DFT results

formula, system, method, remark, result
α-cristobalite SiO2(101) with a single-silanol surface concentration of 4.9 × 10¹⁴ cm⁻², "reaction O-H* + Si2Cl6 → O-SiCl3* + SiHCl3 (first ligand exchange; SiCl3 = trichlorosilyl), lateral cell size 1.63 nm²", r²SCAN+rVV10, not checked against measurements, reactant Ead (negative for exothermic adsorption) -0.62 eV; energy of the separated products relative to the separated reactants -1.36 eV; reaction energy from separated reactants to separated products at the most favorable site found -1.47 eV; reaction energy from isolated reactants to adsorbed products (before desorption) -1.68 eV; volatile by-product desorption energy 0.31 eV
mono-H-terminated Si(100)-(2×1) (one H bonded to each dimer atom), "etch step (*Si)2(*SiH)SiF + HCl(g) → (*Si)2SiClF + *SiH2 (HCl breaking the Si-Si dimer bond), A = 1.18 nm² per surface cell", rev-vdW-DF2//r²SCAN+rVV10, not checked against measurements, binding energy of the reactant on the surface before reaction (negative if bound) -0.22 eV; energy of the product relative to the separated reactants -1.02 eV